{"formula": "trigonal SrHgNpBr6", "sg": "P312", "xc": "r2SCAN+rVV10", "density-of-states mass of conduction electrons [m0]": 8.0, "300 K effective density of conduction-band states N_C [cm^-3]": 5.7e+20, "ΔE to next CB (same spin) [eV]": 0.00, "energy of the opposite-spin conduction band minimum above the CBM [eV]": 0.71, "m_h* [m0]": 1.4, "density-of-states mass m_d* for holes [m0]": 0.81}
{"formula": "CoN2F2", "sg": "P-3m1", "xc": "r2SCAN+rVV10", "density-of-states mass of conduction electrons [m0]": 21, "300 K effective density of conduction-band states N_C [cm^-3]": 2.4e+21, "ΔE to next CB (same spin) [eV]": 0.00, "m_h* [m0]": 30, "density-of-states mass m_d* for holes [m0]": 20, "300 K effective density of valence-band states N_V [cm^-3]": 2.3e+21}
{"formula": "K2InPuF8", "sg": "I-4m2", "xc": "r²SCAN", "density-of-states mass of conduction electrons [m0]": 18, "300 K effective density of conduction-band states N_C [cm^-3]": 1.9e+21, "ΔE to next CB (same spin) [eV]": 0.02, "energy of the opposite-spin conduction band minimum above the CBM [eV]": 0.06, "density-of-states mass m_d* for holes [m0]": 25, "300 K effective density of valence-band states N_V [cm^-3]": 3.2e+21}
{"formula": "triclinic C13H10BrF3N2O2", "sg": "P-1", "xc": "r2SCAN+rVV10", "density-of-states mass of conduction electrons [m0]": 5.0, "300 K effective density of conduction-band states N_C [cm^-3]": 2.8e+20, "energy separation between the two lowest conduction bands [eV]": 0.17, "m_h* [m0]": 5.4, "density-of-states mass m_d* for holes [m0]": 5.5, "300 K effective density of valence-band states N_V [cm^-3]": 3.2e+20}
{"formula": "orthorhombic YTaRh2Sb2", "sg": "Pmn21", "xc": "r²SCAN", "density-of-states mass of conduction electrons [m0]": 1.6, "300 K effective density of conduction-band states N_C [cm^-3]": 4.9e+19, "energy separation between the two lowest conduction bands [eV]": 0.00, "m_h* [m0]": 0.71, "density-of-states mass m_d* for holes [m0]": 1.3, "300 K effective density of valence-band states N_V [cm^-3]": 3.6e+19}
{"formula": "anorthite (CaAl2Si2O8)", "sg": "P-1", "xc": "r²SCAN", "density-of-states mass of conduction electrons [m0]": 0.48, "300 K effective density of conduction-band states N_C [cm^-3]": 8.2e+18, "energy separation between the two lowest conduction bands [eV]": 1.56, "m_h* [m0]": 11, "density-of-states mass m_d* for holes [m0]": 12, "300 K effective density of valence-band states N_V [cm^-3]": 9.8e+20}
{"formula": "monoclinic C5H10N2O2", "sg": "P21/c", "xc": "r2SCAN+rVV10", "density-of-states mass of conduction electrons [m0]": 2.7, "300 K effective density of conduction-band states N_C [cm^-3]": 1.1e+20, "energy separation between the two lowest conduction bands [eV]": 0.12, "m_h* [m0]": 4.9, "density-of-states mass m_d* for holes [m0]": 9.7, "300 K effective density of valence-band states N_V [cm^-3]": 7.6e+20}
{"formula": "monoclinic RbGeClF2", "sg": "P21/m", "xc": "r2SCAN+rVV10", "density-of-states mass of conduction electrons [m0]": 3.5, "300 K effective density of conduction-band states N_C [cm^-3]": 1.7e+20, "energy separation between the two lowest conduction bands [eV]": 0.31, "m_h* [m0]": 1.1, "density-of-states mass m_d* for holes [m0]": 3.3, "300 K effective density of valence-band states N_V [cm^-3]": 1.5e+20}